| Compound | Space group | Theory | ρλ figure of merit along the worst transport axis [×10⁻¹⁶ Ω m²] |
|---|---|---|---|
| Ca2Co2SiC | Immm | r²SCAN | 346 |
| SrCaCuAu | Amm2 | r²SCAN | 22.8 |